First-principles data

Q: What does transition-state theory on PBEsol with r2SCAN+rVV10's prefactor give for a single Co adatom on Ta(110) with Mg in a quarter of its top layer (remark: not checked against measurements; functionals disagree on its spin; the added element's arrangement is assumed)?
A: The rate per path of hopping in the easiest direction (25 °C) is 1.2e-15 s⁻¹, the rate per path of hopping in the easiest direction (100 °C) is 4.4e-10 s⁻¹, the rate per path of hopping in the easiest direction (250 °C) is 0.00095 s⁻¹ and the rate per path of hopping in the easiest direction (400 °C) is 3.1 s⁻¹.

Task: estimate the transition-state theory on PBEsol with r2SCAN+rVV10's prefactor result for a single magnesium atom on the (110) face of aluminum (remark: the same calculation in r2SCAN+rVV10 missed its lab check on barriers).
Answer: rate per path of hopping in the easiest direction (25 °C) 3.5e+07 s⁻¹, rate per path of hopping in the easiest direction (100 °C) 3.6e+08 s⁻¹, rate per path of hopping in the easiest direction (250 °C) 5.1e+09 s⁻¹ and rate per path of hopping in the easiest direction (400 °C) 2.2e+10 s⁻¹

Task: estimate the transition-state theory on RPBE with r2SCAN+rVV10's prefactor result for an isolated B adatom on the bare NiAl(110) surface (remark: the same calculation in r2SCAN+rVV10 missed its lab check on barriers).
Answer: rate per path of hopping in the easiest direction (25 °C) 2.1e-10 s⁻¹, rate per path of hopping in the easiest direction (100 °C) 8.1e-06 s⁻¹, rate per path of hopping in the easiest direction (250 °C) 1.4 s⁻¹ and rate per path of hopping in the easiest direction (400 °C) 1100 s⁻¹

Q: What does transition-state theory on rev-vdW-DF2 give for Mo single adatom on graphene, 1.5% biaxial stretch (remark: the same calculation in r2SCAN+rVV10 missed its lab check on barriers; the search for paths was incomplete; a lower route may have been missed; a saddle lies slightly off the traced path; assumes that the spin changes freely along the path; functionals disagree on its spin; the prefactor is assumed, and may be tenfold off)?
A: The rate per path of hopping in the easiest direction (25 °C) is 2.9e+07 s⁻¹, the rate per path of hopping in the easiest direction (100 °C) is 4.3e+08 s⁻¹, the rate per path of hopping in the easiest direction (250 °C) is 1e+10 s⁻¹ and the rate per path of hopping in the easiest direction (400 °C) is 6.1e+10 s⁻¹.